First-principles data

compound & space group & system & theory & result & measured \\
\hline
LiAgGa2S4 & I-4 & - & phonons at Γ and the response to a field (r2SCAN) & static permittivity, as AMSET was given it 8.1; polar phonon's effective energy 42 meV & - \\
CuAu-I GaAlAs2 & - & - & HSE06 with spin-orbit coupling & linear coefficient of the conduction edge's spin splitting in HSE06 0.10 eV Å; overall share of the conduction edge's spins on one axis in HSE06 50 %; excess of the least direct gap over the band gap with spin-orbit coupling in HSE06 0.10 eV; valley splitting of the valence edge in HSE06 0.000 meV; share of Rashba's pattern in the conduction edge's spins in HSE06 100 %; share of Rashba's pattern in the valence edge's spins in HSE06 0.00 % & - \\
Zr2Pd3P3 & Pnma & - & r²SCAN & bulk modulus 154 GPa & - \\
Al2CS & P-3m1 & temperature: 300 & Boltzmann equation in PET-MAD, on a structure that the potential relaxed and DFT didn't & mean lattice thermal conductivity at 300 K by the Boltzmann equation in a learned potential 71.22 W/(m K); mean lattice thermal conductivity with one isotope of each element at 300 K by the Boltzmann equation in a learned potential 72.19 W/(m K); mean width of the phonons, as a share of their frequency, at 300 K by the Boltzmann equation in a learned potential 0.55 %; share of the lattice thermal conductivity that is tunnelling between modes at 300 K by the Boltzmann equation in a learned potential 0.13 %; share of the heat-carrying phonons' scattering that is by four-phonon collisions at 300 K by the Boltzmann equation in a learned potential 3.1 %; free path beyond which half of the heat is carried at 300 K by the Boltzmann equation in a learned potential 290.2 nm & - \\
MoOF3 & P21/c & - & r²SCAN & density 4.07 g/cm³; energy above competing phases 33 meV/atom; cohesive energy 4.78 eV/atom & - \\
YZr3N4 & Cmmm & - & phonons alone in r2SCAN, at 300 K & mean free path of electrons at 300 K in r2SCAN 5.7 nm & - \\
Co3Se8 & R-3 & - & r²SCAN & energy of formation -0.26 eV/atom & - \\
Cu3NbTe3S & R3m & - & r²SCAN & lattice thermal conductivity along a at 300 K by the Boltzmann equation in r2SCAN 5.51 W/(m K); lattice thermal conductivity along b at 300 K by the Boltzmann equation in r2SCAN 5.51 W/(m K); lattice thermal conductivity along c at 300 K by the Boltzmann equation in r2SCAN 5.48 W/(m K); free path beyond which half of the heat is carried at 300 K by the Boltzmann equation in r2SCAN 81.4 nm; mean lattice thermal conductivity with one isotope of each element at 300 K by the Boltzmann equation in r2SCAN 5.63 W/(m K); share of the heat-carrying phonons' scattering that is by four-phonon collisions at 300 K by the Boltzmann equation in r2SCAN 10.3 % & - \\
Ca2BeSi2O7 & P-421m & - & r²SCAN & energy of formation -3.24 eV/atom & - \\
CuAlSeS & I212121 & - & r²SCAN & energy of formation -0.86 eV/atom & - \\
V2RuC & P63/mmc & - & r²SCAN & bulk modulus 273 GPa & - \\
Ti3AlO & Pm-3m & (1 1 1)-oriented surface & r²SCAN & surface energy 1.67 J/m2 & - \\
LaCoN3 & P4bm & - & r²SCAN & energy of formation -0.15 eV/atom & - \\
SrY2S4 & Pnma & - & evGW0 from r2SCAN & least direct gap by evGW0 3.58 eV & band gap = 3.1 eV (orthorhombic) \\
YMnSi & P4/nmm & - & Meep, on r2SCAN & wire-grid extinction ratio at 365 nm 24.7 dB; wire-grid transmittance at 365 nm 65 % & - \\
o-yttrium manganate & - & - & Boltzmann equation in r2SCAN+U & share of the lattice thermal conductivity that is tunnelling between modes at 300 K by the Boltzmann equation in r2SCAN+U 8.66 %; mean width of the phonons, as a share of their frequency, at 300 K by the Boltzmann equation in r2SCAN+U 1.91 % & - \\